DFT results

GeSi<sub>2</sub> (#44), biaxially strained by +1.6% in the (001) plane, cell otherwise fixed | DFT (r2SCAN) | energy difference ΔE with respect to the unstrained lattice 6.613 meV per atom | ⟨σ<sub>∥</sub>⟩ (tension positive) 3.180 GPa
Zr<sub>3</sub>NbC<sub>4</sub> (#166), +1% (0001) biaxial strain | SevenNet-0 (machine-learned potential) | energy difference ΔE with respect to the unstrained lattice 3.269 meV per atom | ⟨σ<sub>∥</sub>⟩ (tension positive) 4.115 GPa
wurtzite SiGe, -4.5% axial strain along [11-20] at fixed cross-section | DFT (PBE) | energy difference ΔE with respect to the unstrained lattice 24.10 meV per atom | uniaxial normal stress (compression negative) -8.048 GPa
Cu<sub>4</sub>SbAs (#99), +1.5% (001) biaxial strain | PET-MAD-S 1.6 (machine-learned potential) | energy difference ΔE with respect to the unstrained lattice 2.741 meV per atom | ⟨σ<sub>∥</sub>⟩ (tension positive) 1.842 GPa
β-tridymite SiO<sub>2</sub>, +2% (0001) biaxial strain | non-SCC DFTB (tight binding) | energy difference ΔE with respect to the unstrained lattice 11.80 meV per atom | ⟨σ<sub>∥</sub>⟩ (tension positive) 5.754 GPa
Cu2CdSnO4 (C2/m), -2% biaxial strain in the (001) plane | PBEsol+U | energy difference ΔE with respect to the unstrained lattice 7.532 meV per atom | ⟨σ<sub>∥</sub>⟩ (tension positive) -4.137 GPa
trigonal Mo4SSeTe6 (P3m1), under biaxial strain of +3% in the (10-10) plane, other dimensions fixed | rev-vdW-DF2 (remark: doubtful) | energy difference ΔE with respect to the unstrained lattice 11.84 meV per atom
BiTeI, nanosheet, isotropic in-plane strain of +0.75% | DFT-LDA | energy difference ΔE with respect to the unstrained lattice 0.763 meV per atom | mean in-plane 2D stress (positive = tensile) 0.294 N/m